DFT results

GeSe, two-dimensional structure, under -1% of biaxial strain in its plane by HSE03 (remark: doubtful) => ionization energy 6.0 eV